First-principles data

Y3AlO6 [Cmc21] was studied in r2SCAN meta-GGA, where its average vibrational frequency of the yttrium atoms equals 195 cm^-1, its average vibrational frequency of the aluminum atoms equals 478 cm^-1 and its average vibrational frequency of the oxygen atoms equals 433 cm^-1.

trigonal bismuth scandium iridium oxide BiScIrO6 [P-31c] was studied in r2SCAN meta-GGA, where its DOS-weighted average phonon frequency ωav equals 334 cm^-1, its θD (from mean phonon frequency) equals 640 K, its maximum phonon gap equals 41 cm^-1, its zero-point energy equals 62.0 meV/atom and its mass-specific isochoric heat capacity at 298 K equals 0.324 J/g·K.

MgNiP2O7 [C2] was studied in r²SCAN+U, where its average vibrational frequency of the magnesium atoms equals 291 cm^-1, its average vibrational frequency of the nickel atoms equals 203 cm^-1, its average vibrational frequency of the phosphorus atoms equals 651 cm^-1 and its average vibrational frequency of the oxygen atoms equals 531 cm^-1.

Within r2SCAN meta-GGA, monoclinic Mg3SeS2 [Cc] is found to have an average vibrational frequency of the magnesium atoms of 256 cm^-1, an average vibrational frequency of the selenium atoms of 138 cm^-1 and an average vibrational frequency of the sulfur atoms of 236 cm^-1.

K2TiO3 [Cmcm] was studied in r2SCAN meta-GGA, where its average vibrational frequency of the potassium atoms equals 134 cm^-1, its average vibrational frequency of the titanium atoms equals 359 cm^-1 and its average vibrational frequency of the oxygen atoms equals 392 cm^-1.

Cu2In2SiS6 [Cc] was studied in r2SCAN meta-GGA, where its average vibrational frequency of the copper atoms equals 89 cm^-1, its average vibrational frequency of the indium atoms equals 117 cm^-1, its average vibrational frequency of the silicon atoms equals 409 cm^-1 and its average vibrational frequency of the sulfur atoms equals 255 cm^-1.

orthorhombic HfGeS3 [Pnma] was studied in r²SCAN+rVV10, where its average vibrational frequency of the hafnium atoms equals 112 cm^-1, its average vibrational frequency of the germanium atoms equals 129 cm^-1 and its average vibrational frequency of the sulfur atoms equals 255 cm^-1.

Within r2SCAN meta-GGA, hexagonal molybdic anhydride [P63] is found to have an average vibrational frequency of the molybdenum atoms of 271 cm^-1 and an average vibrational frequency of the oxygen atoms of 460 cm^-1.

Within r2SCAN meta-GGA, monoclinic praseodymium copper sulfide PrCuS2 [P21/c] is found to have an average vibrational frequency of the praseodymium atoms of 113 cm^-1, an average vibrational frequency of the copper atoms of 107 cm^-1 and an average vibrational frequency of the sulfur atoms of 237 cm^-1.

Within r²SCAN+rVV10, orthorhombic BiSbO3 [Pnnm] is found to have an average vibrational frequency of the bismuth atoms of 115 cm^-1, an average vibrational frequency of the antimony atoms of 157 cm^-1 and an average vibrational frequency of the oxygen atoms of 388 cm^-1.

Within r2SCAN meta-GGA, SrHf(BO3)2 [R-3] is found to have an average vibrational frequency of the strontium atoms of 122 cm^-1, an average vibrational frequency of the hafnium atoms of 157 cm^-1, an average vibrational frequency of the boron atoms of 903 cm^-1 and an average vibrational frequency of the oxygen atoms of 493 cm^-1.

Within r²SCAN+rVV10, triclinic GeTeSe [P1] is found to have an average vibrational frequency of the germanium atoms of 185 cm^-1, an average vibrational frequency of the tellurium atoms of 97 cm^-1 and an average vibrational frequency of the selenium atoms of 128 cm^-1.